Simulation summary

[r²SCAN] Cu2MgSiSeS3 (Pmn21), (010) surface: surface energy per unit area = 0.3 J/m^2
[PBEsol] Ni2Zr4N (No. 227), (110) face, no spin: surface energy per unit area = 2.2 J/m^2
[r²SCAN] Ni3CrSb4 (No. 164), (10-11) face: surface energy per unit area = 0.8 J/m^2
[r2SCAN+rVV10] TaZrC2 (No. 141), (001) face: surface energy per unit area = 2.0 J/m^2
[r²SCAN] Ag3Cu4 (No. 139), (001) face: surface energy per unit area = 1.0 J/m^2
[r2SCAN+rVV10] AgRbSe4 (No. 19), (013) face: surface energy per unit area = 0.3 J/m^2
[r²SCAN] Sr16AlRh7Ta8O48 (I4/m), (110) surface: surface energy per unit area = 1.4 J/m^2
[r2SCAN+rVV10] AlInHgS4 (No. 82), (110) face (remark: perhaps lowered by a distortion): surface energy per unit area = 0.7 J/m^2
[r2SCAN+rVV10] La5Sb4Te (No. 71), (105) face: surface energy per unit area = 0.7 J/m^2
[r²SCAN] β-Zr (No. 229), (110) face: surface energy per unit area = 1.6 J/m^2 [expt.: Zr (α (hcp), P63/mmc): mean surface energy = 1.9 J/m²]
[r²SCAN] Cu3Al2 (R-3m), (01-12) surface: surface energy per unit area = 1.4 J/m^2
[r2SCAN+rVV10] BaRb4I6 (No. 167), (02-21) face: surface energy per unit area = 0.2 J/m^2
[r2SCAN+rVV10] Fe5Ge (No. 164), (10-12) face: surface energy per unit area = 2.5 J/m^2
[r²SCAN] Ir2Y2Ge (No. 15), (010) face: surface energy per unit area = 1.4 J/m^2
[r²SCAN] Ti4Ca23BaO32 (No. 65), (110) face: surface energy per unit area = 0.6 J/m^2
[r²SCAN] Ac2S3 (No. 62), (100) face: surface energy per unit area = 0.5 J/m^2